Compound & Case & Functional & Remark & Mean QTAIM charge of the cations in cation plane 7 [e] & Mean QTAIM charge of the cations in cation plane 8 [e] \\
\hline
short-circuited TiN(111)/Pca2_1-Hf₀.₅Zr₀.₅O₂(001)/TiN(111) heterostructure with each electrode terminated by its Ti plane & 8 cation planes thick, ordered alloy, rock-salt TiN strained to fit the film, abrupt single-domain model, polarization counted from cubic fluorite, with W in place of the metal of the electrode's first plane at its top interface, polarized toward the top interface, planes counted from the interface that the polarization points away from & r²SCAN+rVV10 & not checked against measurements & 2.67 & 2.31 \\
shorted MIM capacitor with a wurtzite Al₀.₇₅Y₀.₂₅N(0001) dielectric and Mo(110) electrodes & 8 cation planes thick, ordered alloy with zigzag chains of the rarer cation, bcc Mo strained to fit the film, single domain, planes counted from the interface that the polarization points away from & r²SCAN+rVV10 & not checked against measurements; the electrode is strained by up to 5.1%; an interface reacted & 2.27 & 1.86 \\